Calculated properties

formula	symmetry	system	theory	result
W3Ta2Ti	Amm2	-	PET-MAD-S 1.6 (machine-learned potential)	Voigt–Reuss–Hill shear modulus 62.45 GPa; modulus of elasticity (Hill average) 167.5 GPa; VRH Poisson's ratio 0.341; longitudinal sound velocity vl (polycrystalline) 4.030 km/s; transverse acoustic velocity vT in polycrystalline form 1.978 km/s; Debye temperature (elastic) 258.9 K
pyrochlore Hf2Lu2O7	-	-	MACE-MPA-0 (machine-learned potential)	formation energy from the elements -3.73 eV per atom
Zn4MgSe4Te	Cm	-	r²SCAN	calculated min. direct gap 1.779 eV
Nb4TiTaSi4	P4/m	-0.5% biaxial strain in the (001) plane	SOGGA	D(E) averaged from about 0.2 eV below to about 0.2 eV above EF 0.545 states/eV per atom; ΔE vs. the undeformed cell 1.082 meV atom⁻¹; mean in-plane stress σ∥ (positive = tensile) -1.988 GPa